First-principles data

trigonal MgScTi (space group P3m1, #156) by DFT-PBEsol → ΔE_f 0.09 eV atom⁻¹
monoclinic Cd3Hg3Se2TeS3 (space group Cm, #8) by DFT (LDA) (remark: doubtful: it includes the strain energy of another functional's geometry) → mixing energy relative to Cd3Hg3Se2Te4 and Cd3Hg3Se2S4 in the Cm structure 16.04 meV per atom
trigonal LiZrSe2 (space group P-3m1, #164) by PET-OMAD-S (machine-learned potential) → cell volume per atom 19.4 Å³ per atom
tetragonal ZrS (space group I41md, #109) by DFT-r2SCAN → computed band gap E_g 0.17 eV [measured: ZrS (NaCl type, Fm-3m): band gap = 0 eV (a metal, no gap)]
rhombohedral Zr3TiFe2Al6 (space group R3m, #160) by PET-OMat-S (machine-learned potential) → B_0 118 GPa
trigonal InGaSb2 (space group P3m1, #156) by DFT (LDA) → ΔE_f -0.11 eV atom⁻¹
tetragonal AgMgAsS4 (space group I-4, #82) by mBJ → computed band gap E_g 2.19 eV
cubic Pt2GeSi (space group Fm-3m, #225) by DFT-r2SCAN → crystallographic density D_x 13.59 g cm⁻³, mean nearest-neighbour distance 2.691 Å, a-axis length 6.214 Å, mean Pt-site bond distance (CN = 8) 2.691 Å